Computed values

Formula; Symmetry; Method; Result
Ce3K4MnSe8; R-3m; r2SCAN+rVV10; "average Bader charge of K 0.80 e; average Bader charge of Ce 1.85 e; average Bader charge of Mn 1.22 e; average Bader charge of Se -1.24 e"
Ga3Rh2Y; Cmcm; DFT (r2SCAN); "principal EFG component Vzz at the Y site -5.97 ×10²¹ V/m²; electric field gradient asymmetry η at the yttrium nucleus 0.16; principal EFG component Vzz at the Rh site -4.50 ×10²¹ V/m²; electric field gradient asymmetry η at the rhodium nucleus 0.81"
C10H12N2O5; P2_1; r2SCAN+rVV10 shifted to the HSE06 gap; "photon energy hν at the 1 per micron onset of direct absorption 5.18 eV; computed onset energy in excess of the band gap Eg 0.06 eV; photon energy hν at the 10 per micron onset of direct absorption 5.26 eV; coefficient of direct absorption for 589 nm light 0.00 per μm; ideal solar cell efficiency η (thickness L = 0.5 μm, direct absorption) 0.0 %"
AsGaO6Sn; P-31c; DFT (r2SCAN); volume 10.2 A^3/atom
Br6CrInRb; P312; r2SCAN+U+rVV10 shifted to the HSE06 gap; "long-wavelength index of refraction 2.02; ion-clamped dielectric constant 4.08; refractive index n (λ = 589 nm) 2.24; long-wavelength Δn 0.135; birefringence (λ = 589 nm) 0.418; photon energy hν at the 1 per micron onset of direct absorption 0.94 eV"
AsHf4Ni; I422; DFT (r2SCAN); bulk modulus B 143 GPa
PdInSb; F-43m; DFT (r2SCAN); "interband contribution to ε2 at 3 eV 13; interband contribution to ε2 at 5 eV 6.9"
NiPV; P-62m; DFT (r2SCAN); volume 11.7 A^3/atom
CsO6W2; I4_1/amd; r2SCAN+U; "free-carrier plasma frequency 0.39 eV; √⟨v_F²⟩ 1.23 ×10⁵ m/s; ρλ 475 ×10⁻¹⁶ Ω m²; smallest principal plasma frequency 0.30 eV; ħω_p (max) 0.42 eV; electrical resistivity times electron mean free path (ρ·λ) for transport along the best axis 377 ×10⁻¹⁶ Ω m²"
CdWSbO6; P42nm; r2SCAN+U; ΔEf -1.79 eV per atom
AgGe2InO6; C2/c; DFT (r2SCAN); "principal EFG component Vzz at the Ag site 7.63 ×10²¹ V/m²; electric field gradient asymmetry η at the silver nucleus 0.03; principal EFG component Vzz at the In site -18.9 ×10²¹ V/m²; electric field gradient asymmetry η at the indium nucleus 0.12; In quadrupolar coupling magnitude 352 MHz; max. NQR freq. (In) 58.6 MHz"
Ca4PtGe3; Pmm2; DFT (r2SCAN); ΔEf -0.80 eV per atom